Computed values

At the RPBE//rev-vdW-DF2 level, the reaction NH3* + I* → NH2* + HI* on the Mo(321) surface (remark: not checked against measurements) shows a reaction energy at infinite separation of the adsorbed species of 1.22 eV. According to optB88-vdW//rev-vdW-DF2, the reaction SiH2F* → SiH2* + F* on Si-terminated TaSi2(10-12) (remark: not checked against measurements) has a reaction energy at infinite separation of the adsorbed species of 0.03 eV. At the rev-vdW-DF2//r2SCAN+rVV10 level, the reaction MoCl5 → MoCl4* + Cl* at a full inhibitor layer of acetic acid (bound by AcOH → C2H3O2* + ½ H2; 5.6 per nm²) on bare TiN(100) (1.78 nm² cell) (remark: not checked against measurements; a product has no bond to the surface, and might desorb; its electronic state is in doubt) shows a ΔE, separated reactants → adsorbed products of 0.50 eV. At the rev-vdW-DF2 level, the reaction cyclo[C(C(C)(CH2))CH(O)CC(C)CHCH]* → CH2C(C)CCHCHC(C)CCHO* on Ru(0001) (remark: not checked against measurements) shows a reaction energy at infinite separation of the adsorbed species of -0.55 eV.